V_O with 2 added H near the a-HfO<sub>2</sub>/a-SiO<sub>2</sub> interface, 0.3 Å into the amorphous HfO2 from interface 1
functional: TASK
remark: one site in one model; a metastable level in HSE06; the glass itself may hold the carrier; the same calculation in HSE06 missed its lab check
transition level above valence band of amorphous HfO2 (+1/0): 0.81 eV
transition level above valence band of amorphous HfO2 (0/-1): 4.54 eV

oxygen vacancy near the a-HfO<sub>2</sub>/a-Al<sub>2</sub>O<sub>3</sub> interface, 1.7 Å into the amorphous HfO2 from interface 2, at a site bonded to 1 Al + 2 Hf
functional: HSE06
remark: one site in one model; includes a wider rearrangement of the stack; the carrier is trapped on other atoms nearby; not converged with the cell's size; a lower structure may be missing; this method missed its lab check
transition level above valence band of amorphous HfO2 (+2/+1): 4.18 eV
transition level below conduction band of amorphous HfO2 (+2/+1): 1.38 eV
transition level above valence band of amorphous Al2O3 (+2/+1): 3.93 eV
transition level below conduction band of amorphous Al2O3 (+2/+1): 1.51 eV